{"compound": "AsCu2O7P", "space_group": "Cm, No. 8", "method": "r2SCAN and HSE06", "remark": "signs depend on the cell's orientation", "piezoelectric strain coefficient (d11) [pC/N]": -2.1, "piezoelectric strain coefficient (d12) [pC/N]": -0.8, "piezoelectric strain coefficient (d13) [pC/N]": 1.3, "piezoelectric strain coefficient (d15) [pC/N]": -0.8, "piezoelectric strain coefficient (d24) [pC/N]": 0.4, "piezoelectric strain coefficient (d26) [pC/N]": -5.7}
{"compound": "ordered CuIn0.5Al0.5Se2", "space_group": "I-42m, No. 121", "method": "r2SCAN", "remark": "signs depend on the cell's orientation", "piezoelectric strain coefficient (d14) [pC/N]": -3.7, "piezoelectric strain coefficient (d36) [pC/N]": -1.1}
{"compound": "CeKS4Si", "space_group": "P21, No. 4", "method": "r2SCAN+rVV10 and HSE06", "remark": "signs depend on the cell's orientation", "piezoelectric strain coefficient (d14) [pC/N]": -2.1, "piezoelectric strain coefficient (d16) [pC/N]": -3.8, "piezoelectric strain coefficient (d21) [pC/N]": 2.9, "piezoelectric strain coefficient (d22) [pC/N]": 17.6, "piezoelectric strain coefficient (d23) [pC/N]": -7.1, "piezoelectric strain coefficient (d25) [pC/N]": -0.6}
{"compound": "langasite-type Ba3Ga3NbO14Si2", "method": "r2SCAN", "remark": "signs depend on the cell's orientation", "piezoelectric strain coefficient (d11) [pC/N]": -5.8, "piezoelectric strain coefficient (d14) [pC/N]": -1.8}
{"compound": "MoO3", "space_group": "R3c, No. 161", "method": "r2SCAN", "remark": "signs depend on the cell's orientation", "piezoelectric strain coefficient (d15) [pC/N]": -326, "piezoelectric strain coefficient (d22) [pC/N]": -78.7, "piezoelectric strain coefficient (d31) [pC/N]": -2.0, "piezoelectric strain coefficient (d33) [pC/N]": -7.5}
{"compound": "Sr2B5O9(OH)·H2O", "space_group": "P1, No. 1", "method": "r2SCAN", "remark": "signs depend on the cell's orientation", "piezoelectric strain coefficient (d21) [pC/N]": -2.0, "piezoelectric strain coefficient (d22) [pC/N]": 1.4, "piezoelectric strain coefficient (d23) [pC/N]": 0.4, "piezoelectric strain coefficient (d24) [pC/N]": 1.8, "piezoelectric strain coefficient (d25) [pC/N]": 0.5, "piezoelectric strain coefficient (d26) [pC/N]": 0.5}
{"compound": "B2Bi2O7Zn", "space_group": "Pba2, No. 32", "method": "r2SCAN", "remark": "signs depend on the cell's orientation", "piezoelectric strain coefficient (d15) [pC/N]": -0.4, "piezoelectric strain coefficient (d24) [pC/N]": 6.3, "piezoelectric strain coefficient (d31) [pC/N]": -1.9, "piezoelectric strain coefficient (d32) [pC/N]": 5.4, "piezoelectric strain coefficient (d33) [pC/N]": 0.4}
{"compound": "B2O4Pd", "space_group": "I-42d, No. 122", "method": "r2SCAN", "remark": "signs depend on the cell's orientation", "piezoelectric strain coefficient (d14) [pC/N]": 1.1, "piezoelectric strain coefficient (d36) [pC/N]": 0.9}
{"compound": "La13Gd3O24", "space_group": "C2", "method": "r2SCAN and HSE06", "remark": "signs depend on the cell's orientation", "piezoelectric strain coefficient (d14) [pC/N]": 0.1, "piezoelectric strain coefficient (d16) [pC/N]": -0.1, "piezoelectric strain coefficient (d21) [pC/N]": -0.1, "piezoelectric strain coefficient (d22) [pC/N]": 0.0, "piezoelectric strain coefficient (d23) [pC/N]": -0.3, "piezoelectric strain coefficient (d25) [pC/N]": 0.0}
{"compound": "InAlN2", "space_group": "Pna21", "method": "r2SCAN", "remark": "signs depend on the cell's orientation", "piezoelectric strain coefficient (d15) [pC/N]": -5.6, "piezoelectric strain coefficient (d24) [pC/N]": -4.9, "piezoelectric strain coefficient (d31) [pC/N]": -2.5, "piezoelectric strain coefficient (d32) [pC/N]": -2.8, "piezoelectric strain coefficient (d33) [pC/N]": 5.4}
{"compound": "C4H6CuO5", "space_group": "Pmn21, No. 31", "method": "r2SCAN+rVV10 and HSE06", "remark": "signs depend on the cell's orientation", "piezoelectric strain coefficient (d15) [pC/N]": 10.1, "piezoelectric strain coefficient (d24) [pC/N]": 2.6, "piezoelectric strain coefficient (d31) [pC/N]": 2.2, "piezoelectric strain coefficient (d32) [pC/N]": -3.1, "piezoelectric strain coefficient (d33) [pC/N]": 4.1}
{"compound": "Cd3ZnSe4", "space_group": "P-43m", "method": "r2SCAN+rVV10 and r2SCAN", "remark": "signs depend on the cell's orientation", "piezoelectric strain coefficient (d14) [pC/N]": 7.5}
{"compound": "As2SiSr", "space_group": "I-42d, No. 122", "method": "r2SCAN+rVV10 and r2SCAN", "remark": "signs depend on the cell's orientation", "piezoelectric strain coefficient (d14) [pC/N]": 14.6, "piezoelectric strain coefficient (d36) [pC/N]": 109}
{"compound": "AgAl5S8", "space_group": "F-43m, No. 216", "method": "r2SCAN", "remark": "signs depend on the cell's orientation", "piezoelectric strain coefficient (d14) [pC/N]": -3.7}
{"compound": "Ba5O2P2", "space_group": "Ima2, No. 46", "method": "r2SCAN+rVV10 and r2SCAN", "remark": "signs depend on the cell's orientation", "piezoelectric strain coefficient (d15) [pC/N]": -4.3, "piezoelectric strain coefficient (d24) [pC/N]": -4.9, "piezoelectric strain coefficient (d31) [pC/N]": -17.2, "piezoelectric strain coefficient (d32) [pC/N]": -6.6, "piezoelectric strain coefficient (d33) [pC/N]": 26.0}
{"compound": "BaGeO4Sr", "space_group": "P212121, No. 19", "method": "r2SCAN", "remark": "signs depend on the cell's orientation", "piezoelectric strain coefficient (d14) [pC/N]": -1.9, "piezoelectric strain coefficient (d25) [pC/N]": -0.3, "piezoelectric strain coefficient (d36) [pC/N]": 4.5}
{"compound": "BLiO4Si", "space_group": "I-4, No. 82", "method": "r2SCAN", "remark": "signs depend on the cell's orientation", "piezoelectric strain coefficient (d14) [pC/N]": -2.0, "piezoelectric strain coefficient (d15) [pC/N]": 2.0, "piezoelectric strain coefficient (d31) [pC/N]": 0.1, "piezoelectric strain coefficient (d36) [pC/N]": -6.1}
{"compound": "AgAsO4Zn", "space_group": "I-4, No. 82", "method": "r2SCAN", "remark": "signs depend on the cell's orientation", "piezoelectric strain coefficient (d14) [pC/N]": -16.6, "piezoelectric strain coefficient (d15) [pC/N]": -14.4, "piezoelectric strain coefficient (d31) [pC/N]": -30.8, "piezoelectric strain coefficient (d36) [pC/N]": -15.9}
{"compound": "CdO3Zn2", "space_group": "Cc, No. 9", "method": "r2SCAN", "remark": "signs depend on the cell's orientation", "piezoelectric strain coefficient (d31) [pC/N]": -5.3, "piezoelectric strain coefficient (d32) [pC/N]": -5.4, "piezoelectric strain coefficient (d33) [pC/N]": 11.3, "piezoelectric strain coefficient (d35) [pC/N]": 2.4}
{"compound": "InNi2SbTi2", "space_group": "I-42d, No. 122", "method": "r2SCAN", "remark": "signs depend on the cell's orientation", "piezoelectric strain coefficient (d14) [pC/N]": 11.0, "piezoelectric strain coefficient (d36) [pC/N]": 10.5}
{"compound": "ZnIn3AsSe4", "space_group": "P1", "method": "r2SCAN+rVV10 and r2SCAN", "remark": "signs depend on the cell's orientation", "piezoelectric strain coefficient (d21) [pC/N]": 0.0, "piezoelectric strain coefficient (d22) [pC/N]": 0.4, "piezoelectric strain coefficient (d23) [pC/N]": 0.5, "piezoelectric strain coefficient (d24) [pC/N]": 0.5, "piezoelectric strain coefficient (d25) [pC/N]": 3.6, "piezoelectric strain coefficient (d26) [pC/N]": 3.9}
{"compound": "Ag2SSe3SiSr", "space_group": "P1, No. 1", "method": "r2SCAN+rVV10 and r2SCAN", "remark": "signs depend on the cell's orientation", "piezoelectric strain coefficient (d21) [pC/N]": -0.6, "piezoelectric strain coefficient (d22) [pC/N]": -1.7, "piezoelectric strain coefficient (d23) [pC/N]": 3.4, "piezoelectric strain coefficient (d24) [pC/N]": -1.5, "piezoelectric strain coefficient (d25) [pC/N]": 6.2, "piezoelectric strain coefficient (d26) [pC/N]": 1.0}
{"compound": "delta-AlH3O3", "method": "r2SCAN", "remark": "signs depend on the cell's orientation", "piezoelectric strain coefficient (d14) [pC/N]": -1.8, "piezoelectric strain coefficient (d25) [pC/N]": 0.0, "piezoelectric strain coefficient (d36) [pC/N]": -0.3}
{"compound": "AsCa2MgSb", "space_group": "Cmc21, No. 36", "method": "r2SCAN+rVV10 and r2SCAN", "remark": "signs depend on the cell's orientation", "piezoelectric strain coefficient (d15) [pC/N]": 2.4, "piezoelectric strain coefficient (d24) [pC/N]": -12.4, "piezoelectric strain coefficient (d31) [pC/N]": 3.8, "piezoelectric strain coefficient (d32) [pC/N]": -7.4, "piezoelectric strain coefficient (d33) [pC/N]": 2.4}